CoAl (space group P213), Si substituting for Al, 6.25% Si by GGA-PBEsol → lattice constant a 4.534 Å, mean distance from the doped site to its 13 nearest neighbours 2.577 Å, change in volume per atom -0.683 %
hexagonal diamond Si by r²SCAN → lattice constant a 3.829 Å, lattice constant c 6.337 Å, density 2.318 g/cm³, mean distance to the nearest neighbour 2.351 Å, mean distance from Si to its 4 nearest neighbours 2.355 Å; vs measured: a = 3.8, c = 6.28 Å (δ-Si, α-La type, decompressed from β-Si); Si (phase not stated): density = 2.33 g/cm³ (77 K)
rhombohedral ZrHfCN (space group #160) by GGA-PBEsol → lattice constant a 3.241 Å, lattice constant c 15.89 Å
ZrTi3O8 (space group Pm) by LDA → lattice constant a 5.987 Å, lattice constant b 3.752 Å, lattice constant c 9.121 Å, β of the conventional cell 90.85 °
MgZnO2 (space group P3m1), Mn substituting for Zn, 1 in 9 by GGA-PBEsol → lattice constant a 3.272 Å, lattice constant c 5.141 Å, mean distance from the doped site to its 4 nearest neighbours 2.026 Å, change in volume per atom 0.501 %
orthorhombic PdTiSi2 (space group #31) by GGA-PBEsol → lattice constant a 3.910 Å, lattice constant b 5.725 Å, lattice constant c 5.042 Å, density 6.194 g/cm³, mean distance to the nearest neighbour 2.529 Å, shortest distance between two atoms 2.508 Å
GeSi2C2Sn (space group P3m1), Ga substituting for Ge, 25% Ga by GGA-PBE → lattice constant a 3.504 Å, lattice constant c 8.891 Å, mean distance from the doped site to its 3 nearest neighbours 2.315 Å, change in volume per atom -0.302 %
trigonal Mo3AlC2N2 (space group #164), oxygen substituting for nitrogen, 12.5% O by r²SCAN → lattice constant a 2.890 Å, lattice constant c 10.93 Å, mean distance from the doped site to its 6 nearest neighbours 2.184 Å, change in volume per atom 0.431 %
monoclinic Sn2SSe3 (space group #11), indium substituting for tin (next to 1 S and 5 Se), 12.5% In by rev-vdW-DF2 → lattice constant a 6.683 Å, lattice constant b 3.835 Å, lattice constant c 11.69 Å, mean distance from the doped site to its 6 nearest neighbours 2.740 Å, change in volume per atom -2.062 %
rhombohedral SnZnMgGeO6 (space group #146) by GGA-PBEsol → lattice constant a 5.150 Å, lattice constant c 13.90 Å
trigonal MoSTe (space group #156) by rVV10 → lattice constant a 3.401 Å, lattice constant c 26.63 Å
WSSe (space group P3m1), As substituting for Se (site 2 of 4), 1 in 12 by PBE+D3(BJ) → lattice constant a 3.219 Å, lattice constant c 24.76 Å, mean distance from the doped site to its 3 nearest neighbours 2.544 Å, change in volume per atom -0.445 %
orthorhombic GeSiO4 (space group #65), nitrogen substituting for oxygen (next to 1 Ge and 2 Si), under +1% of biaxial strain in the (001) plane ({001} on the underlying tetragonal axes), 25% N by GGA-PBEsol → lattice constant a 6.145 Å, lattice constant b 6.202 Å, lattice constant c 2.840 Å, mean distance from the doped site to its 3 nearest neighbours 1.874 Å, change in volume per atom 2.159 %
MoAlB (space group C2/c), V substituting for Mo, 1 in 10 by r²SCAN → lattice constant a 3.194 Å, lattice constant b 13.97 Å, lattice constant c 3.091 Å, mean distance from the doped site to its 6 nearest neighbours 2.300 Å, change in volume per atom -0.596 %
monoclinic Si4GeSn3 (space group #3), bismuth substituting for silicon (site 1 of 3), 6.25% Bi by r²SCAN → lattice constant a 5.940 Å, lattice constant b 5.929 Å, lattice constant c 5.961 Å, mean distance from the doped site to its 4 nearest neighbours 2.798 Å, change in volume per atom 2.809 %
orthorhombic Os2Si3 (space group #60), phosphorus substituting for silicon (9-fold site), 1 in 24 by GGA-PBEsol → lattice constant a 11.10 Å, lattice constant b 8.939 Å, lattice constant c 5.624 Å, mean distance from the doped site to its 9 nearest neighbours 2.635 Å, change in volume per atom -0.041 %